Calculated properties

1. (11-20)-oriented AgCrSe2 surface (R3m, rhombohedral), 5.6 Å thick layer: DFT (PBEsol) (remark: doubtful: it includes the strain energy of another functional's geometry) surface energy 0.64 J/m²
2. (100)-oriented TiSi surface (Cmmm, orthorhombic), 7.3 Å thick layer: DFT (PBEsol) surface energy 1.73 J/m²
3. (110)-oriented MnFePdSi surface (F-43m, cubic), 8.2 Å thick layer: DFT (PBEsol) surface energy 1.91 J/m²
4. rock-salt BaO (Fm-3m), (001) surface, 8.2 Å film: SCAN (remark: doubtful: it includes the strain energy of another functional's geometry) surface energy 0.45 J/m²
5. (10-10)-oriented Hf2ZrC3 surface (P-3m1, trigonal), 5.7 Å thick layer: MACE-MPA-0 (machine-learned potential) surface energy 3.56 J/m²
6. (010)-oriented ordered Mg0.5Zn0.5O surface (Cmmm, orthorhombic), 11.7 Å thick layer: SevenNet-l3i5+D3(BJ) (machine-learned potential) surface energy 3.19 J/m²
7. (110)-oriented FeB surface (I41/amd, tetragonal), 6.2 Å thick layer: PET-OMat-S (machine-learned potential) surface energy 2.11 J/m²
8. (110)-oriented LiCaMg2 surface (P4/mmm, tetragonal), 5.1 Å thick layer: DFT (PBEsol) surface energy 0.67 J/m²
9. (11-20)-oriented ordered Na0.5Li2.5P surface (P3m1, trigonal), 8.6 Å thick layer: DFT (PBEsol) surface energy 0.66 J/m²
10. (100)-oriented ThFe2CSi surface (Cmcm, orthorhombic), 5.8 Å thick layer: r²SCAN+rVV10 (remark: doubtful: it includes the strain energy of another functional's geometry) surface energy 2.53 J/m²
11. SrInAl2Sb (P3m1), (11-20) surface, 9.0 Å film: DFT (PBEsol) surface energy 0.54 J/m²
12. (110)-oriented SnPbS2 surface (P4/mmm, tetragonal), 11.8 Å thick layer: LAK (remark: doubtful: it includes the strain energy of another functional's geometry) surface energy -0.07 J/m²
13. (101)-oriented Ni2B surface (I4/mcm, tetragonal), 4.9 Å thick layer: PET-OMat-S (machine-learned potential) surface energy 2.25 J/m²
14. (11-20)-oriented PtAu surface (R-3m, rhombohedral), 7.0 Å thick layer: EAM (force field) surface energy 0.89 J/m²
15. (110)-oriented zinc-blende GaP surface, 5.8 Å thick layer: PET-OMat-S (machine-learned potential) surface energy 0.79 J/m² [observed: surface energy 1.9 J/m² (zinc-blende, (110) face)]
16. (100)-oriented Sr2HfZrO6 surface (I4/m, tetragonal), 11.6 Å thick layer: DFT (PBE) surface energy 1.07 J/m²
17. (110)-oriented ThSiO4 surface (I41/amd, tetragonal), 7.6 Å thick layer: MACE-MPA-0 (machine-learned potential) surface energy 1.11 J/m²
18. low quartz (SiO2), (0001) face, 9.2 Å thick layer: MACE-MPA-0 (machine-learned potential) surface energy 2.20 J/m² [observed: SiO2 (quartz, P3121): mean surface energy 0.78 J/m² (powder)]
19. CdSb (Pbca), (010) surface, 12.4 Å film: MACE-MPA-0 (machine-learned potential) surface energy 0.31 J/m²
20. (010)-oriented Al4P2AsSb surface (Cm, monoclinic), 8.1 Å thick layer: DFT (PBE) surface energy 0.64 J/m²
21. (110)-oriented chalcopyrite BeSiN2 surface (I-42d, tetragonal), 7.2 Å thick layer: rSCAN (remark: doubtful: it includes the strain energy of another functional's geometry) surface energy 2.68 J/m²
22. (10-10)-oriented LiGaS2 surface (P-3m1, trigonal), 18.3 Å thick layer: PET-OMAD-S (machine-learned potential) surface energy 0.45 J/m²
23. (001)-oriented CoNi surface (Pmmn, orthorhombic), 8.5 Å thick layer: MEAM (force field) surface energy 2.39 J/m²
24. (010)-oriented RuCoNi surface (P21/m, monoclinic), 6.4 Å thick layer: MACE-MPA-0 (machine-learned potential) surface energy 2.52 J/m²